{"compound": "Pt6Ga8Si(10-11) surface", "space_group": "R-3, #148", "system": "11.7 Å thin film", "method": "MS0", "E_vac − E_F [eV]": 4.7}
{"compound": "GdNi4As2", "space_group": "P42/mnm, #136", "method": "SevenNet-l3i5 (machine-learned potential)", "ΔH_f [eV per atom]": -0.6}
{"compound": "La2NiZnO6", "space_group": "C2/m, #12", "system": "neutral Ni vacancy defect (Vac_Ni), simulation box of 40 atoms", "method": "r2SCAN+rVV10", "remark": "doubtful: the moment doesn't fit the electron count, so bands are partly filled on this k-mesh", "net spin magnetic moment per cell [μB]": 3.871, "largest atomic spin magnetic moment [μB]": 0.466}
{"compound": "Zr4InGe", "space_group": "P4/mcc, #124", "method": "DFT-HSE06", "compression modulus [GPa]": 113}
{"compound": "Ag5Cu3", "space_group": "C2/m, #12", "system": "Co-on-Cu substitution (Co_Cu) (12-fold site), site fraction 1/9", "method": "DFT-HSE06", "DOS spin polarization near E_F [%]": -1.75, "net spin magnetic moment per cell [μB]": 1.977, "largest atomic spin magnetic moment [μB]": 2.001}
{"compound": "BaNbNiAs2", "space_group": "I-4m2, #119", "system": "Bi-on-As substitution (Bi_As), site fraction 1/10", "method": "DFT-r2SCAN", "substitution energy E_sub [eV]": 1.7}
{"compound": "LaCo2SiP(100) surface", "space_group": "I4mm, #107", "system": "7.9 Å thin film", "method": "DFT (LDA)", "net magnetic moment μ [μB per atom]": 0.0}
{"compound": "TiNi2", "space_group": "P63/mmc", "method": "PET-OMat-S (machine-learned potential)", "ΔH_f [eV per atom]": -0.4}
{"compound": "RuPdAs(110) surface", "space_group": "F-43m, #216", "system": "8.1 Å thin film", "method": "r2SCAN+SOC", "remark": "doubtful: it includes the strain energy of another functional's geometry", "surface formation energy [J/m^2]": 1.5}
{"compound": "GeSc2Te4(100) surface", "space_group": "I-4m2, #119", "system": "5.8 Å thin film", "method": "DFT-PBEsol", "VBM depth below vacuum [eV]": 4.9}
{"compound": "CaAl2Se4", "space_group": "Cccm, #66", "system": "neutral antisite Al on the Se sublattice (Al_Se) (site 2 of 2), 28 atoms per supercell, pure elements as reference", "method": "r2SCAN+D3(BJ)", "remark": "doubtful: it includes the strain energy of another functional's geometry", "defect formation enthalpy ΔH_f [eV]": 5.1}
{"compound": "Ba2TiSnO6", "space_group": "Fm-3m, #225", "system": "neutral Ti vacancy defect (Vac_Ti), simulation box of 40 atoms", "method": "DFT-HSE06", "calculated largest energy gap near the Fermi level [eV]": 3.902, "calculated ε(lowest unoccupied) − ε(highest occupied) [eV]": 0.000, "net spin magnetic moment per cell [μB]": 4, "largest atomic spin magnetic moment [μB]": 0.406}